Calculated properties

With PBEsol, we obtain for MgSnS2 (magnesium tin sulfide) [P3m1, trigonal] a bulk modulus of 51 GPa.
With PBEsol, we obtain for LuScAs2O8 [I-4] a bulk modulus of 169 GPa.
Calculations on Sr2N2Cl [C2/c, monoclinic] with PBEsol yield a bulk modulus of 48 GPa.
With SevenNet-l3i5 (machine-learned potential), we obtain for NiPt3As8 (nickel platinum arsenide) [R-3, rhombohedral] a bulk modulus of 132 GPa.
With PBEsol, we obtain for HfZr3Pb8 intermetallic [Cm, monoclinic] a bulk modulus of 81 GPa.
With PET-OMAD-S (machine-learned potential), we obtain for GeSn3Te3Se [Amm2, orthorhombic] a bulk modulus of 40 GPa.
Calculations on SrMg2Zn2Ga2 [R-3m] with PBEsol yield a bulk modulus of 51 GPa.
With PET-OMAD-S (machine-learned potential), we obtain for Hf4Ge3C [Pm-3m] a bulk modulus of 139 GPa.
Calculations on PtIr2CuAl4 intermetallic [P4mm, tetragonal] with PBEsol yield a bulk modulus of 200 GPa.
With r2SCAN, we obtain for Ir3Ga [I4/mcm] a bulk modulus of 301 GPa.
Calculations on CaLuS2 (calcium lutetium sulfide) [R-3m, rhombohedral] with PET-OMat-S (machine-learned potential) yield a bulk modulus of 76 GPa.
With PET-OMAD-S (machine-learned potential), we obtain for rutile stannic oxide a bulk modulus of 182 GPa. When it is measured, the bulk modulus is 203 GPa (rutile).
With N12, we obtain for AgCu intermetallic [P4/mmm, tetragonal] a bulk modulus of 115 GPa.
Calculations on Bi2Sb2SeTe5 [C2/m, monoclinic] with SevenNet-0+D3(BJ) (machine-learned potential) yield a bulk modulus of 39 GPa.
With vdW-DF3-opt1, we obtain for Pt7Te (platinum telluride) [Fm-3m, cubic] a bulk modulus of 235 GPa.
Calculations on Na3H2F [Immm, orthorhombic] with PET-MAD-S 1.6 (machine-learned potential) yield a bulk modulus of 28 GPa.